{"formula": "monoclinic hafnia", "sg": "P21/c, #14", "case": "complex formed by tantalum incorporated on the hafnium sublattice and aluminum incorporated on the hafnium sublattice, charge 0, atom: O with 1 Al at 2.02 Å, 1 Ta at 2.05 Å and 1 Hf at 2.13 Å, 2.0 Å from the defect", "xc": "DFT-r2SCAN", "ground-state q_Bader(O) [e]": -1.35, "Δq_Bader(O) relative to the pristine bulk [e]": -0.06}